Simulation summary

Crystal, Symmetry, System, Theory, Substitutional energy [eV]
monoclinic Ga3AsSb2, "Cm, monoclinic", "In_{Ga} center (next to 2 As and 2 Sb), substitution level 1/15", DFT (PBEsol), 0.14